Computed values

According to harmonic transition-state theory on rev-vdW-DF2, the dissociation of adsorbed IrH(CO)4 into adsorbed Ir(CO)4 and H on NH-precovered Ir(111) (5.8 NH per nm²) (1.03 nm² surface supercell) (remark: this method missed its lab check on clean surfaces' barriers; the layer rearranges into a higher form than its reference, and a lower one may exist; may be too fast, as any rise to the separated fragments isn't counted) has a log10 of the reactive sticking coefficient at 300 °C, neglecting site blocking by the layer of 0.0.

At the harmonic transition-state theory on r²SCAN+rVV10//rev-vdW-DF2 level, the dissociation of adsorbed CH3CH2I into adsorbed CH3CHI and H on CH3-precovered Ru(0001) (5.9 CH3 per nm²) (1.02 nm² surface supercell) (remark: the same calculation in rev-vdW-DF2 missed its lab check on clean surfaces' barriers; the barrier may be too high, as the path starts above the reactants' lowest state; any barrier to entering the layer is left out) shows a log10 of the reactive sticking coefficient at 300 °C, neglecting site blocking by the layer of -3.0.

At the harmonic transition-state theory on optB88-vdW//rev-vdW-DF2 level, the reaction NiCp(NO)* → Ni(NO)* + (Cp)* on Si-terminated NiSi2(111) precovered with 7.8 Cl per nm² (1.15 nm² surface supercell) (remark: the same calculation in rev-vdW-DF2 missed its lab check on clean surfaces' barriers; the surface itself rearranges; the layer rearranges into a higher form than its reference, and a lower one may exist; any barrier to entering the layer is left out; only an estimate, as no saddle converged; may be too fast, as any rise to the separated fragments isn't counted) shows a log10 of the reactive sticking coefficient at 300 °C, neglecting site blocking by the layer of -9.9.

According to harmonic transition-state theory on optB88-vdW//rev-vdW-DF2, the reaction Ni(dmap)2* → Ni(CH3N(CH3)CH2C(CH3)O)(dmap)* + H* on Al/Ni-terminated NiAl(110) precovered with 1.2 dmap per nm² (1.64 nm² cell, dmap: 1-dimethylamino-2-propoxide) (remark: the same calculation in rev-vdW-DF2 missed its lab check on clean surfaces' barriers; the layer has a lower arrangement that the search missed; the search may have missed a lower arrangement of the layer; any barrier to entering the layer is left out; may be too fast, as any rise to the separated fragments isn't counted) has a log10 of the reactive sticking coefficient at 300 °C, neglecting site blocking by the layer of 0.0.